At the B3LYP level, tetragonal zircon BiVO4 [I41/amd] shows a calculated band gap of 4.14 eV.

According to DFT-PBE, Hf3NbO8 [P-4m2] has a formation energy of -3.14 eV/atom.